HSE06 hybrid DFT run on hexagonal ScAuGe (No. 186) finished: calculated band gap = 0.00 eV
HSE06 hybrid DFT run on orthorhombic LiRhGeO4 (No. 74) finished: calculated direct gap Eg^dir = 3.81 eV, calculated SOC-corrected band gap = 3.67 eV
r2SCAN meta-GGA run on orthorhombic CaYNi2In4 (No. 38) finished: Vzz at the Ca nucleus = -1.83 ×10²¹ V/m², ηQ(Ca) = 0.98, magnitude of e²qQ/h at the Ca site = 1.81 MHz, Ca NQR frequency ν_NQR (highest line) = 0.347 MHz, Vzz at the Y nucleus = 6.34 ×10²¹ V/m², ηQ(Y) = 0.89
r2SCAN meta-GGA run on tetragonal Sc5Mg2Pt2In (No. 127) finished: ΔHf = -0.68 eV per atom
r2SCAN meta-GGA run on monoclinic BiTiSe2 (No. 15) finished: N(EF) with SOC = 0.52 per eV per atom
r²SCAN+rVV10 run on SrLaAsSe (R3m) finished: energy above the convex hull = 65 meV/atom, energy of cohesion = 5.03 eV per atom, crystallographic density Dx = 5.23 g cm⁻³
r2SCAN meta-GGA run on tetragonal Nb2Ni (No. 140) (remark: metallic, and in good metals electrons carry most of the heat) finished: κel at 300 K from the Wiedemann–Franz relation = 13 W/m-K, B/G = 3.08, longitudinal wave velocity = 5.78 km s⁻¹, shear wave velocity = 2.75 km s⁻¹, average sound speed v_avg = 3.10 km s⁻¹, Debye temperature (ΘD) = 369 K, κL,min = 1.0 W/m-K
r2SCAN meta-GGA run on rhombohedral Rb4HgF6 (No. 167) finished: energy above the convex hull = 0.0 meV/atom, energy of cohesion = 3.36 eV per atom, crystallographic density Dx = 4.88 g cm⁻³, formation energy E_f calculated with spin–orbit coupling (SOC) = -2.565 eV per atom
r²SCAN+rVV10 run on triclinic C12H13Cl3N4O (No. 2) finished: atomic volume = 10.6 Å3/atom
r2SCAN meta-GGA run on orthorhombic Y3RhPd2In2Sn (No. 38) finished: ρλ figure of merit along the worst transport axis = 28.1 ×10⁻¹⁶ Ω m²
r²SCAN+U+rVV10 run on hexagonal CsNiBr3 (cesium nickel bromide) (No. 194) finished: magnitude of e²qQ/h at the Ni site = 0.999 MHz, Ni NQR frequency ν_NQR (highest line) = 0.499 MHz, Vzz at the Br nucleus = -18.0 ×10²¹ V/m², ηQ(Br) = 0.51, magnitude of e²qQ/h at the Br site = 134 MHz, Br NQR frequency ν_NQR (highest line) = 70.1 MHz
HSE06 hybrid DFT run on LiMnO(PO4) (P-1) finished: magnitude of the largest Mn magnetic moment within atomic spheres = 2.46 Bohr magnetons
r2SCAN meta-GGA run on Co3FeN4 (I-42m) finished: D(EF) = 0.48 per eV per atom
r2SCAN meta-GGA run on CaYPd5As2 (P4/mmm) finished: absorption cross section per unit volume of a small sphere in water from 400 to 700 nm = 20 μm²/μm³, absorption cross section per unit volume of a small sphere in water from 700 to 1350 nm = 4.5 μm²/μm³
r2SCAN meta-GGA run on tetragonal LaPd4Si2 (No. 136) finished: Bader volume averaged over La sites = 20.1 Å³, Bader volume averaged over Pd sites = 17.8 Å³, Bader volume averaged over Si sites = 14.0 Å³
r²SCAN+rVV10 run on monoclinic SrCaN (No. 12) finished: electron occupation of the 2p subshell per nitrogen atom = 4.9, nitrogen 2p band centre (filled states only, Fermi level at zero) = -1.95 eV
r²SCAN+rVV10 run on KZnPuS3 (Cmcm) finished: effective density of states for holes at T = 300 K = 7.6e+19 per cm³, splitting between the top valence band and the next same-spin band = 0.08 eV, ΔE to VB top of opposite spin = 1.75 eV
r²SCAN+SOC run on monoclinic RbThSe2F (No. 11) finished: VB spin splitting = 0.00 meV, linear-in-k valence-band spin-splitting parameter = 0.00 eV Å, CB spin splitting = 0.00 meV, SOC-induced spin-splitting parameter α (conduction band) = 0.00 eV Å
HSE06 hybrid DFT run on KMnP4O12 (C2/m) finished: calculated band gap = 3.62 eV
r2SCAN meta-GGA run on tetragonal Na2SrPaF8 (No. 119) finished: atomic volume = 14.6 Å3/atom
r2SCAN meta-GGA run on orthorhombic YIrGe (No. 62) finished: electron occupation of the 4p subshell per germanium atom = 2.9, germanium 4p band centre (filled states only, Fermi level at zero) = -3.60 eV
r2SCAN meta-GGA run on cubic CeFe4As12 (No. 204) finished: plasma energy ħω_p = 0.28 eV, root mean square (RMS) electron velocity on the Fermi surface = 1.03 ×10⁵ m/s, bulk resistivity × electron mean free path = 878 ×10⁻¹⁶ Ω m², current spin polarisation P = 100 %
r2SCAN meta-GGA run on tetragonal La2ScPd3Ge4 (No. 115) finished: D(EF) = 0.39 per eV per atom
r²SCAN+rVV10 run on BaPtBi3 (Pmn21) finished: real permittivity ε′ at 633 nm = 0.36, imaginary permittivity ε″ at 633 nm = 18